Simulation summary

## orthorhombic Sc<sub>3</sub>Ir<sub>3</sub>Rh<sub>3</sub>AlGa<sub>2</sub> [Imm2, No. 44]
r2SCAN meta-GGA results
Al–neighbour distance averaged over the 8 closest atoms: 2.669 Å